Simulation summary

| crystal | symmetry | method | shear modulus of elasticity [GPa] | tensile modulus [GPa] |
|---|---|---|---|---|
| hexagonal Hf2PbB | P6_3/mmc | DFT-r2SCAN | 78 | 191 |
| triclinic Li5Mn9TiO20 | P-1 | r²SCAN+U | 67 | 171 |